Computed values

bare monoclinic HfO2(-111), F atom (bonded to W, and to Hf of the surface; one of 2 alike) of intact adsorbed WF6, coverage 0.76 per nm² by HSE06 ΔSCF on r²SCAN+rVV10 geometries (remark: its lab check passed, but had no case like this; at best metastable, as a reacted form is lower) => F 1s BE (vs. E_vac of the adsorbate-free surface, one-point calibration to experiment) 690.22 eV
clean (110) surface of molybdenum, F atom (in F4Mo; bonded to Mo, and to Mo of the surface; one of 3 alike) of reacted MoF6 (split into F4Mo (on Mo) and 2 × F (on Mo)), areal coverage of 0.89 per square nanometer by PBEsol ΔSCF on r²SCAN+rVV10 geometries (remark: its lab check passed, but had no case like this; other products may be lower) => F 1s core-level binding energy relative to EF (calibrated against one experimental peak) 684.53 eV
Si(100)-(2×1), with one H on each dimer atom, F atom (bonded to Si of the surface; one of 2 alike) of reacted F2 (split into 2 × F (on Si)), coverage 0.85 per nm² by HSE06 ΔSCF on r²SCAN+rVV10 geometries (remark: other products may be lower) => F 1s BE (vs. E_vac of the adsorbate-free surface, one-point calibration to experiment) 690.61 eV
surface-fluorinated rutile TiO2(110) (5.2 F_t and 5.2 F_br per nm²), surface F atom (bonded to 2 Ti; 0.6 Å below the surface's top heavy atom; one of 6 alike) by PBEsol ΔSCF on r²SCAN+rVV10 geometries (remark: its lab check passed, but had no case like this; one of several forms of this termination; the surface is metastable, as it has a lower form) => F 1s core ionization energy (vacuum-level reference, calibrated using one measured peak) 692.08 eV
fluorinated hexagonal La2O3(0001), with 15.0 F per nm², surface F atom (bonded to 3 La; 0.2 Å below the surface's top heavy atom; one of 10 alike) by HSE06 ΔSCF on r²SCAN+rVV10 geometries (remark: its lab check passed, but had no case like this; one of several forms of this termination; the surface is metastable, as it has a lower form; a little less sure, as it converged slowly) => F 1s core ionization energy (vacuum-level reference, calibrated using one measured peak) 690.08 eV
TiN(111), with a full layer of O in the places of the next N, and H on one O in three, F atom (bonded to Ti of the surface) of reacted ClF3 (split into Cl (on Ti), 2 × F (on Ti) and HF (with H from the slab, with no bond to the surface)), coverage 1.08 per nm² by PBEsol ΔSCF on r²SCAN+rVV10 geometries (remark: its lab check passed, but had no case like this; an idealized termination; other products may be lower) => F 1s core-level binding energy relative to EF (calibrated against one experimental peak) 683.83 eV
gaseous hexafluorobutadiene (C4F6), F atom (bonded to C; F-C 1.35 Å; one of 2 alike), isolated, in vacuum by RPBE ΔSCF on r²SCAN+rVV10 geometries => F 1s core ionization energy (vacuum-level reference, calibrated using one measured peak) 693.52 eV, F 1s binding energy minus that of F bonded to H in gaseous HF -0.79 eV
amorphous Al2O3 with 7.2 F per nm², F atom (bonded to Mo; F-Mo 1.82 Å; one of 4 alike) of intact adsorbed MoF6, coverage 0.90 per nm² by HSE06 ΔSCF on r²SCAN+rVV10 geometries (remark: its lab check passed, but had no case like this; one small patch, and a learned potential made the glass; the surface is metastable, as it has a lower form; at best metastable, as a reacted form is lower; less sure, as electrons probably drifted into a level that the hole pulls down) => F 1s BE (vs. E_vac of the adsorbate-free surface, one-point calibration to experiment) 693.20 eV
clean (0001) surface of ruthenium, F atom (bonded to 3 Ru of the surface; one of 2 alike) of the adsorbed product of the step WF5* → WF4* + F* (earlier: WF6 dissociates at its bond to F), areal coverage of 0.99 per square nanometer by RPBE ΔSCF on r²SCAN+rVV10 geometries (remark: its lab check passed, but had no case like this; the product may have lower forms) => F 1s core-level binding energy relative to EF (calibrated against one experimental peak) 683.16 eV
gaseous titanium tetrafluoride (TiF4), F atom (bonded to Ti; one of 4 alike), isolated, in vacuum by r²SCAN ΔSCF on r²SCAN+rVV10 geometries => F 1s core ionization energy (vacuum-level reference, calibrated using one measured peak) 692.82 eV, F 1s binding energy minus that of F bonded to H in gaseous HF -1.49 eV, initial-state term of ΔEB(F 1s) relative to F attached to H in HF gas 0.81 eV, screening term in ΔEB(F 1s) relative to H-bound F in HF(g) -2.30 eV
(0001) surface of AlN with three fluorine atoms for every four outermost aluminum atoms, surface F atom (bonded to Al; 0.1 Å below the adsorbate-free surface's top heavy atom; one of 2 alike) beside reacted HCl (split into Cl (on Al) and H (on F)), areal coverage of 1.00 per square nanometer by r²SCAN ΔSCF on r²SCAN+rVV10 geometries (remark: its lab check passed, but had no case like this; the slab has an unscreened polarization field; the slab's own field lowers the top's lines by roughly 0.55 eV against the substrate's; other products may be lower) => F 1s BE (vs. E_vac of the adsorbate-free surface, one-point calibration to experiment) 690.48 eV
bare RuAl(110), F atom (bonded to C; one of 2 alike) of intact adsorbed CF2, coverage 1.00 per nm² by PBEsol ΔSCF on r²SCAN+rVV10 geometries (remark: its lab check passed, but had no case like this; at best metastable, as a reacted form is lower) => F 1s core-level binding energy relative to EF (calibrated against one experimental peak) 685.34 eV